Computed values

Within DFT (r2SCAN), the (511) facet of CuGaPd3 (#65) is found to have a surface energy of 1.4 J/m2.

The (001) facet of C4Nb4Sc (#87) was studied in DFT (r2SCAN), where its surface energy equals 1.9 J/m2.

The (012) surface of Ca3Zn3Ga8 (Immm) was studied in DFT (r2SCAN), where its surface energy equals 0.8 J/m2.

Within DFT (r2SCAN), the (001) surface of CaSc2S4 (Pnma) is found to have a surface energy of 0.7 J/m2.

Within DFT (r2SCAN), the (111) surface of Sc3MgAg4 (P4/mmm) is found to have a surface energy of 1.2 J/m2.

Within DFT (r2SCAN), the (11-21) surface of Zr2Ge (P-62m) is found to have a surface energy of 1.8 J/m2.

Within DFT (r2SCAN), the (010) facet of Ag2GeHgS2Se2 (#31) is found to have a surface energy of 0.1 J/m2.

Within r²SCAN+rVV10, the (110) surface of SrSm2Se4 (I-42d) is found to have a surface energy of 0.8 J/m2.

The (011) facet of Ba4MgO30Ta10 (#44) was studied in DFT (r2SCAN) (remark: perhaps lowered by a distortion), where its surface energy equals 1.2 J/m2.

Within r²SCAN+rVV10, the (100) surface of In4Se3S2 (C2/m) is found to have a surface energy of 0.3 J/m2.

Within r²SCAN+rVV10, the (013) facet of AgK2Se4V (#70) is found to have a surface energy of 0.3 J/m2.

Within DFT (r2SCAN), the (010) facet of Cd7Cu16MgS32Si8 (#8) is found to have a surface energy of 0.6 J/m2.

Within DFT (r2SCAN), the (1-10) facet of C16NiO48Ti7 (#2) (no spin) (remark: perhaps lowered by a distortion) is found to have a surface energy of 0.7 J/m2.

The (010) facet of magnesium diselenite (MgSe2O5) (#60) was studied in DFT (r2SCAN), where its surface energy equals 0.6 J/m2.

The (100) facet of Ga2O5Sr2 (#61) was studied in DFT (r2SCAN) (remark: perhaps lowered by a distortion), where its surface energy equals 1.1 J/m2.

Within DFT (r2SCAN), the (11-21) facet of RhSnY (#189) is found to have a surface energy of 1.2 J/m2.